Computed values

AuPt₂Pd₃ in P4/mmm, no. 123
functional: r2SCAN
mean Bader atomic volume of palladium: 14.3 Å^3
mean Bader atomic volume of platinum: 16.4 Å^3
mean Bader atomic volume of gold: 17.0 Å^3

AgPbI3 in Cmc21
functional: r2SCAN+rVV10
mean Bader atomic volume of silver: 25.2 Å^3
mean Bader atomic volume of lead: 26.7 Å^3
mean Bader atomic volume of iodine: 48.0 Å^3

BiSr₆Sb₂As in P2₁/c, no. 14
functional: r2SCAN+rVV10
mean Bader atomic volume of strontium: 24.1 Å^3
mean Bader atomic volume of bismuth: 64.3 Å^3
mean Bader atomic volume of antimony: 68.8 Å^3
mean Bader atomic volume of arsenic: 50.9 Å^3

NiMg₃O₄ in Pm-3m, no. 221
functional: r2SCAN+U
mean Bader atomic volume of magnesium: 4.4 Å^3
mean Bader atomic volume of nickel: 8.7 Å^3
mean Bader atomic volume of oxygen: 13.0 Å^3